Simulation summary

formula; symmetry; method; result
Mo4N2H; P-3m1; r2SCAN; "D_calc 9.36 g/cc; energy above the lowest-energy combination of other phases 8 meV atom⁻¹; E_coh 5.27 eV atom⁻¹; Fermi-level density of states 0.35 per eV per atom"
RuNbO5; P-1; r2SCAN; "D_calc 5.66 g/cc; energy above the lowest-energy combination of other phases 46 meV atom⁻¹; E_coh 5.76 eV atom⁻¹"